At the LDA level, Ge3P4 (P31c) (remark: doubtful: it includes the strain energy of another functional's geometry) shows an enthalpy of formation of 0.2 eV/atom. At the PBE level, ordered Zr0.5Ti0.5S2 (P-4m2, No. 115) shows an enthalpy of formation of -1.1 eV/atom. According to PET-OMAD-S (machine-learned potential), ZrSn3Se8 (R-3m) has an enthalpy of formation of -0.6 eV/atom. At the PBE+U level, RbCdCoF6 (Imma, No. 74) shows an enthalpy of formation of -2.5 eV/atom. At the PBEsol level, FePtNi6 (P4/mmm, No. 123) shows an enthalpy of formation of -0.1 eV/atom. According to r2SCAN+rVV10, TaSi5C6 (P3m1, No. 156) has an enthalpy of formation of -0.2 eV/atom. At the WC level, TiWGe2 (Pmm2, No. 25) shows an enthalpy of formation of -0.2 eV/atom. At the SevenNet-l3i5 (machine-learned potential) level, Ti3V3C4Si2 (P3m1, No. 156) shows an enthalpy of formation of -0.7 eV/atom. At the PET-OMat-S (machine-learned potential) level, Ti8Ge7C (F-43m, No. 216) shows an enthalpy of formation of 0.3 eV/atom. According to revTPSS, TlSe-type thallium indium telluride (remark: doubtful: it includes the strain energy of another functional's geometry) has an enthalpy of formation of -0.4 eV/atom. According to PBEsol, FeCuSi4 (R-3m, No. 166) (remark: doubtful: it includes the strain energy of another functional's geometry) has an enthalpy of formation of -0.2 eV/atom. At the SevenNet-l3i5+D3(BJ) (machine-learned potential) level, InGaAl2O6 (R3) shows an enthalpy of formation of -2.4 eV/atom.